First-principles data

transition-state theory on r2SCAN+rVV10 gives a single copper adatom at a close-packed step of Ir(100) (remark: this method missed its lab check on barriers) a periphery-diffusion hopping rate per path along the foot of the step at 25 °C of 270 s⁻¹, a periphery-diffusion hopping rate per path along the foot of the step at 100 °C of 32000 s⁻¹, a periphery-diffusion hopping rate per path along the foot of the step at 250 °C of 7.6e+06 s⁻¹ and a periphery-diffusion hopping rate per path along the foot of the step at 400 °C of 1.6e+08 s⁻¹.
ωB97M-V//ωB97X-D3(BJ) gives the reaction IrI4⁺(g) → IrI3⁺(g) + I(g) (remark: not checked against measurements; includes a large, rough spin-orbit shift; a ground state's spin is unsure) a reaction energy for dissociation at 0 K of 1.75 eV.
scalar-relativistic LDA predicts that an isolated pair of neutral Fe and Rb atoms (lowest electronic state found, classical scattering by the repulsive part of the potential, by centre-of-mass energy) (remark: not checked against measurements) has a diffusion cross section at 100 eV of 3.73 Å², a diffusion cross section at 300 eV of 2.36 Å², a diffusion cross section at 1000 eV of 1.31 Å² and a diffusion cross section at 3000 eV of 0.661 Å².
r2SCAN+rVV10 gives one Ar atom in Si22C22O33H66 supercell representing low-k OSG (SiCOH) with one terminal methyl per Si (at the bottleneck of one simulation cell, centered 1.81 Å from the nearest atom of the unperturbed glass, shortest guest–host contact Ar···H 2.67 Å) (remark: the glass is a bond-switching model; the top is approximate, as no saddle converged) a length of the activated jump of 2.1 Å, a maximum net displacement of a glass atom in the jump over the barrier of 1.6 Å, an energy barrier for that single jump from its higher-energy side at coarser settings of 0.00 eV and an activation energy for that single hop out of the deeper well (coarser computational settings) of 0.10 eV.
HSE06-D3(BJ)//r2SCAN+rVV10 with a ωB97M-V cluster correction predicts that the reaction SiH4(g) → SiH3* + H* (dissociative adsorption) at the two atoms of one dimer (bare Ge and bare Ge) on Cl-terminated Ge(001)-(2×1) except at the reaction site (2.56 nm² surface cell) (remark: r2SCAN+rVV10 missed its lab check on barriers) has a saddle-point energy relative to the separated reactants of 0.19 eV and a reverse reaction barrier of 1.99 eV.
RPBE on r2SCAN geometries predicts that interstitial Ti in MoN (molybdenum mononitride) (space group Pnma, No. 62) (remark: not checked against measurements; the perfect host can distort, which makes this less sure) has a dissolution energy of Ti, referenced to bulk Ti of 5.23 eV.
HSE06 on r2SCAN geometries predicts that an O atom (bonded to 2 In, 1 Ga and 1 Zn at 1.96 to 2.32 Å) in a-InGaZnO (In:Ga:Zn = 4:2:3) (sample 5, generated by quenching, no defect introduced) (remark: such values missed their lab check; a learned potential made the glass) has a ¹⁷O quadrupole coupling C_Q (eQV_zz/h) of 3.10 MHz.
r2SCAN+rVV10 predicts that a 5-layer stack of WSe2 in AbA BaB AcA CaC AcA stacking (site order: bottom to top, uppercase = anion) (remark: not checked against measurements) has a binding energy per interface between layers of 22.37 meV Å⁻², a potential step (top vacuum minus bottom vacuum) of -48.5 mV and an out-of-plane 2D polarization (positive upward) of -0.429 pC/m.
RPBE//r2SCAN+rVV10 predicts that the reaction O(surface) + 2 HBr(g) → 2 Br(surface) + H2O(g) on initially adsorbate-free anatase TiO2(101) with 2.6 × 10¹⁴ O atoms/cm² replaced, 2 Br for each O (1.16 nm² surface cell) (remark: not checked against measurements) has a mean energy change of the reaction on going from zero to this coverage of -0.29 eV and a mean reaction energy between 1.7 nm⁻² and this coverage of -0.23 eV.
DFT-r2SCAN gives an O atom (neighbours Zn at 1.96 Å (which has 4 O), In at 2.10 Å (4 O), In at 2.28 Å (5 O), In at 2.33 Å (5 O); 2.72 Å from the defect) at an O vacancy (charge +1; the missing O was bonded to 4 In; nearest metals In at 2.2 Å, In at 2.3 Å, In at 2.5 Å, In at 2.5 Å and Ga at 3.5 Å) in low-density amorphous InGaZnO4 (5.53 g/cm³) (remark: a learned potential made the glass; this form is never the stable one in HSE06) an atomic s spin population ρ_s in the PAW sphere of 0.006 electrons and a p-orbital spin population in the atom's PAW sphere of 0.048 electrons.
DFT-PBEsol predicts that the band of the antisymmetric N-H stretch of NH2 bonded to Si (2 modes per cell) at the reacting site after the step N-MoF5* + NH3 → N-MoF4(NH2)* + HF (earlier: MoF6 binds at N-H and loses F as HF; one surface proton had also moved) on (0001) surface of β-Si3N4 bearing 6.0 NH2 and 6.0 NH per square nanometer (cell area 1.5 nm²) (remark: not checked against measurements; the product may have lower forms; rough, from few k-points) has an infrared band strength per cell, summed over the two in-plane axes of 140 km/mol.
r2SCAN with semicore states gives a Ga atom (bonded to 4 O at 1.84 to 1.88 Å) in amorphous Ga-Zn-O with Ga:Zn = 5:1 (sample 2, generated by quenching, no defect introduced) (remark: such values missed their lab check; a learned potential made the glass; the sign means little, as η is near 1) a C_Q (e²qQ/h) of ⁷¹Ga of 15.5 MHz.
r2SCAN+rVV10 predicts that NH2 on an otherwise clean Ni(111) surface (associative (non-dissociative) adsorption at 1.20 nm⁻²) has a net Bader charge of the adsorbate of -0.40 e, a ΔWF on adsorption of -0.48 eV and an adsorbate magnetic moment, Hirshfeld spin analysis, magnitude of 0.06 Bohr magnetons.
RPBE//rev-vdW-DF2 predicts that the reaction SiF2I* → SiFI* + F* on Si-terminated ZrSi2(021) (axes c < a < b) (remark: not checked against measurements) has a surface reaction energy ΔE, each adsorbate in its own cell of -0.17 eV.
RPBE + harmonic transition-state theory on rescaled r2SCAN geometries and vibrations predicts that N diffusing interstitially in OsAl intermetallic (space group Pm-3m, No. 221) (p(N2) = 1 bar, dilute-solution approximation, compound formation neglected) (remark: not checked against measurements) has a log10 P (permeability in atoms/m/s, T = 100 °C) of -23.2, a log10 P (permeability in atoms/m/s, T = 400 °C) of -4.6 and a log10 P (permeability in atoms/m/s, T = 800 °C) of 4.1.
CCSD(T)//PBE0-D3(BJ) predicts that the gas-phase reaction SiMe3I → SiMe2I + Me has a bond-breaking enthalpy at 298 K of 378.8 kJ mol⁻¹.